DFT results

wurtzite silicon carbide, uniaxially strained by +2.4% along [1-100], zero transverse strain / HSE / calculated VBM–CBM gap: 3.26 eV; vs experimental value: unstrained SiC (2H, P63mc): band gap = 3.2 eV
MgCd5S4Se2 in Cm / HLE17 / calculated VBM–CBM gap: 2.17 eV
tetragonal YNiAl2 in P4/mmm / GGA-PBEsol / calculated VBM–CBM gap: 0.00 eV
CdTiTeO6 in P312 / DD-r2SCANH / calculated VBM–CBM gap: 4.62 eV
hexagonal Zr2NbC in P-6m2 / optB88-vdW / density of electronic states g(E) within roughly 0.2 eV on either side of the Fermi level: 1.024 states/eV per atom
InGa3P3Bi in R3m / GGA-PBEsol (remark: without LO-TO splitting) / maximum zone-center phonon frequency (no LO-TO splitting): 370 cm^-1
orthorhombic Mg3InSc4Ni2 in Amm2 / r2SCAN+rVV10 / mean atomic volume: 19.6 Å3/atom
cubic V3Ag in Pm-3n / GGA-PBEsol / magnetic moment: 0.24 μB/atom
rhombohedral NaLi2As in R3m / r²SCAN / mean atomic volume: 20.7 Å3/atom
monoclinic Cu2InAlO4 in C2/m / GGA-PBEsol (remark: without LO-TO splitting) / maximum zone-center phonon frequency (no LO-TO splitting): 706 cm^-1
Ga5N3As2 in R3m, +2% biaxial strain in the (10-10) plane, other dimensions held / CHGNet 0.3.0 (machine-learned potential) / strain energy per atom: 5.801 meV per atom / half-trace of the in-plane stress tensor (compression negative): 2.588 GPa
Y3Ag4InS8 in C2/m / GGA-PBEsol / average electron effective mass: 0.30 m₀
tetragonal BaCuSn3 in I4mm, -1% (100) biaxial strain / MACE-MPA-0 (machine-learned potential) / strain energy per atom: 0.889 meV per atom / half-trace of the in-plane stress tensor (compression negative): -0.526 GPa
rhombohedral CrTiCN in R3m, under an applied pressure of 7.5 GPa / rSCAN / density of electronic states g(E) within roughly 0.2 eV on either side of the Fermi level: 0.375 states/eV per atom / Fermi-surface average of vF: 3.779 10⁵ m/s / electron spin polarization in an energy window around EF: 51.06 % / largest local magnetic moment (spin contribution): 2.514 μB
tetragonal Cs2CaI4 in I4/mmm / r2SCAN+D3(BJ) / ⟨ε∞⟩: 2.989 / direction-averaged n(0): 1.729 / signed birefringence (nε − nω): -0.008
ferroelectric lithium tantalate / r²SCAN (remark: without LO-TO splitting) / maximum zone-center phonon frequency (no LO-TO splitting): 917 cm^-1